DFT results

gas-phase reaction AuMe3(N2) → AuMe3 + N2; PBE0-D3(BJ); interatomic distance from gold to the nitrogen atom of the leaving ligand in the reactant 2.133 angstrom; summed Wiberg-Mayer bond order to the departing ligand 0.23; relaxed force constant of the cleaved bond, before cleavage 72 N/m; q_Bader(leaving ligand) in the reactant 0.02 e; De (frozen fragment geometries) 47 kJ mol⁻¹
gas-phase reaction AuMe(NMe3) → AuMe + NMe3; PBE0-D3(BJ); interatomic distance from gold to the nitrogen atom of the leaving ligand in the reactant 2.182 angstrom; summed Wiberg-Mayer bond order to the departing ligand 0.23; relaxed force constant of the cleaved bond, before cleavage 128 N/m; q_Bader(leaving ligand) in the reactant 0.16 e; De (frozen fragment geometries) 139 kJ mol⁻¹